compound; symmetry; case; method; remark; result
alpha-lead(IV) oxide; -; Cl_O, 1 in 16; r²SCAN; -; calculated energy gap between occupied and unoccupied states 0.000 eV
alpha-silver gallate; R-3m, No. 166; Cr_Ga, 14.3% Cr; PBEsol; -; calculated energy gap between occupied and unoccupied states 0.259 eV
ordered Ga0.5Al0.5P0.5Sb0.5; P2/m, No. 10; V_Ga^0, 32-atom cell; r²SCAN; -; calculated energy gap between occupied and unoccupied states 0.000 eV
Cs2IrPdO6; P-3m1; neutral O vacancy, 30-atom cell; r²SCAN+D3(BJ); not the ground state; calculated energy gap between occupied and unoccupied states 0.145 eV
In3Ga3AlSb7; Cm; -; LDA; -; calculated energy gap between occupied and unoccupied states 0.050 eV
ZrS2I2; C2/m, No. 12; Zr_S^0 (site 1 of 2), 30-atom cell; HSE06+D3(BJ); -; "calculated energy gap between occupied and unoccupied states 0.875 eV; net μ_spin per cell 2 μ_B; largest single-site spin moment (m_max) 1.033 μ_B"
Mg2MnO3; C2/m, No. 12; Li_Mg, 1 in 8; HSE06; -; "calculated energy gap between occupied and unoccupied states 2.137 eV; net μ_spin per cell 1 μ_B; largest single-site spin moment (m_max) 4.376 μ_B"
ordered Ta0.5Nb0.5As0.5P0.5; Pc, No. 7; V_As^0 (site 2 of 2), 32-atom cell; PBEsol; -; calculated energy gap between occupied and unoccupied states 0.000 eV
ordered Sn0.125Ge0.875; P-4m2, No. 115; Al_Sn, 1 in 4; LDA; -; calculated energy gap between occupied and unoccupied states 0.000 eV
Ge2Si; Cm, No. 8; V_Ge^0 (site 1 of 8), 72-atom cell; PBEsol; doubtful: a label or description may not fit the structure that was computed; calculated energy gap between occupied and unoccupied states 0.000 eV
ReOCl4; I4, No. 79; -; optB88-vdW; -; calculated energy gap between occupied and unoccupied states 0.199 eV
AuGaS2; R-3m; Br substituting for S, 25% Br; PBEsol; -; calculated energy gap between occupied and unoccupied states 0.000 eV